DFT results

Neutral aluminum on the tungsten site in Al₂C₃Ti₄W (R3m) (cell size N_atoms = 40) was studied in AM05, where its density of states within about 0.4 eV of the Fermi energy equals 0.367 states/eV per atom.
Fe₃MnNi₃ (R3m) was studied in r2SCAN, where its density of states within about 0.4 eV of the Fermi energy equals 0.869 states/eV per atom, its spin polarisation of the electronic states near the Fermi level equals -62.21 % and its largest local spin magnetic moment μ_spin equals 3.369 Bohr magnetons.
Within rev-vdW-DF2, Pb substituting for Bi in Ba2Bi (I4/mmm) (1 in 10) (remark: doubtful: the average over energy may be far from the value at the Fermi level itself, and can even change the other way) is found to have a density of states within about 0.4 eV of the Fermi energy of 0.571 states/eV per atom.
A neutral missing carbon atom (next to 2 Nb and 4 V) in C₅Nb₂TaV₂ (C2/m) (cell size N_atoms = 30) was studied in PBEsol, where its density of states within about 0.4 eV of the Fermi energy equals 0.470 states/eV per atom.
IrCuIn4 (Fmmm) was studied in r2SCAN+SOC, where its density of states within about 0.4 eV of the Fermi energy equals 0.496 states/eV per atom.
Within HSE06, N substituting for C (site 2 of 2) in Ti4C3S (P63/mmc) (16.7% N) is found to have a density of states within about 0.4 eV of the Fermi energy of 0.267 states/eV per atom.
Within HSE06, a substitutional bismuth impurity at the tellurium site (next to 3 Ag and 1 Te) in Ag₂STe₂ (P-1) (site fraction 1/12) is found to have a density of states within about 0.4 eV of the Fermi energy of 0.319 states/eV per atom.
Co₂Ta (Fd-3m) was studied in optB88-vdW, where its density of states within about 0.4 eV of the Fermi energy equals 1.400 states/eV per atom, its spin polarisation of the electronic states near the Fermi level equals -8.55 % and its largest local spin magnetic moment μ_spin equals 0.277 Bohr magnetons.
Within PBEsol, a neutral missing calcium atom (site 1 of 2) in Ca₂PtSi (R3m) (cell size N_atoms = 28) is found to have a density of states within about 0.4 eV of the Fermi energy of 0.670 states/eV per atom.
A substitutional mercury impurity at the aluminum site (site 3 of 6) in Al₆Cu₃Mn (P3m1) (site fraction 1/24) was studied in rev-vdW-DF2, where its density of states within about 0.4 eV of the Fermi energy equals 0.374 states/eV per atom, its spin polarisation of the electronic states near the Fermi level equals -35.82 % and its largest local spin magnetic moment μ_spin equals 1.490 Bohr magnetons.
PdSi₂Y₃Zn₃ (P31m) was studied in PBEsol, where its density of states within about 0.4 eV of the Fermi energy equals 0.430 states/eV per atom.
Within PBEsol, MgO₆Pb₂Ru (C2/m) is found to have a density of states within about 0.4 eV of the Fermi energy of 0.406 states/eV per atom, a spin polarisation of the electronic states near the Fermi level of 18.45 % and a largest local spin magnetic moment μ_spin of 0.762 Bohr magnetons.
Within PBEsol, Na substituting for Zr (8-fold site) in ZrNiCuAl (P-6m2) (1 in 8) is found to have a density of states within about 0.4 eV of the Fermi energy of 0.570 states/eV per atom.
A substitutional scandium impurity at the yttrium site (next to 1 Ni and 6 Pt) in NiPt₂Y₃ (P2₁/m) (site fraction 1/12) was studied in BEEF-vdW, where its density of states within about 0.4 eV of the Fermi energy equals 0.661 states/eV per atom.
Within LDA, a neutral Hf vacancy in Hf2V3Fe (R-3m) (24-atom cell) is found to have a density of states within about 0.4 eV of the Fermi energy of 1.261 states/eV per atom.
Within vdW-DF3-opt1, SSe₇TaW₃ (P3m1) is found to have a density of states within about 0.4 eV of the Fermi energy of 0.215 states/eV per atom.
A neutral Pd vacancy (next to 8 Pd and 4 Sb) in VPd6Sb (P4/mmm) (32-atom cell) was studied in HSE06, where its density of states within about 0.4 eV of the Fermi energy equals 0.359 states/eV per atom, its spin polarisation of the electronic states near the Fermi level equals 27.57 %, its net spin magnetization integrated over the cell equals 8.097 Bohr magnetons and its largest local spin magnetic moment μ_spin equals 2.019 Bohr magnetons.
A substitutional niobium impurity at the scandium site in InPt₂ScSr (I-4m2) (site fraction 1/5) was studied in PBEsol, where its density of states within about 0.4 eV of the Fermi energy equals 0.692 states/eV per atom.
Within LDA, N₂P₃Sc₄Ta (Imm2) is found to have a density of states within about 0.4 eV of the Fermi energy of 0.266 states/eV per atom.
Within r2SCAN+rVV10, Ag₂F₈InNi (P2/m) is found to have a density of states within about 0.4 eV of the Fermi energy of 0.287 states/eV per atom, a spin polarisation of the electronic states near the Fermi level of 55.09 % and a largest local spin magnetic moment μ_spin of 1.565 Bohr magnetons.
Neutral molybdenum on the titanium site in Mo₂TaTi (P4mm) (cell size N_atoms = 32) was studied in PBEsol, where its density of states within about 0.4 eV of the Fermi energy equals 0.923 states/eV per atom.
A neutral Ni vacancy in NbNiCuAl (F-43m) (32-atom cell) was studied in PBEsol, where its density of states within about 0.4 eV of the Fermi energy equals 0.576 states/eV per atom.
Neutral sulfur on the arsenic site in gersdorffite-P213 (AsNiS) (cell size N_atoms = 24) was studied in LDA, where its density of states within about 0.4 eV of the Fermi energy equals 0.534 states/eV per atom.
A neutral carbon interstitial in Mo₂V (I4/mmm) (cell size N_atoms = 27) was studied in WC, where its density of states within about 0.4 eV of the Fermi energy equals 0.584 states/eV per atom.
Within TM, In3AlN2P2 (Cm) is found to have a density of states within about 0.4 eV of the Fermi energy of 0.076 states/eV per atom.
Within MS-PBEl, a neutral missing chromium atom (site 3 of 3) in CCrHfN (P3m1) (cell size N_atoms = 48) is found to have a density of states within about 0.4 eV of the Fermi energy of 0.237 states/eV per atom, a spin polarisation of the electronic states near the Fermi level of 62.88 %, a net spin magnetization integrated over the cell of 27.45 Bohr magnetons and a largest local spin magnetic moment μ_spin of 2.743 Bohr magnetons.
A neutral Ag vacancy in Ca2Ag (I4/mcm) (24-atom cell) was studied in PBEsol, where its density of states within about 0.4 eV of the Fermi energy equals 0.824 states/eV per atom.
Within PBEsol, neutral ruthenium on the lanthanum site in LaRu₂YZn (Imm2) (cell size N_atoms = 30) is found to have a density of states within about 0.4 eV of the Fermi energy of 0.789 states/eV per atom.
LaPd₆Y (P4/mmm) was studied in PBEsol, where its density of states within about 0.4 eV of the Fermi energy equals 0.475 states/eV per atom.
Within HISS, a substitutional vanadium impurity at the molybdenum site in Mo₃Zn (Pm-3n) (site fraction 1/24) is found to have a density of states within about 0.4 eV of the Fermi energy of 0.511 states/eV per atom.
Within HSE06, a substitutional barium impurity at the strontium site in Ge₃Mg₄Sr (P4/mmm) (site fraction 1/4) is found to have a density of states within about 0.4 eV of the Fermi energy of 0.110 states/eV per atom.
Within HISS, Au substituting for Ni in L12 Ni3Ge (Pm-3m) (16.7% Au) is found to have a density of states within about 0.4 eV of the Fermi energy of 0.296 states/eV per atom.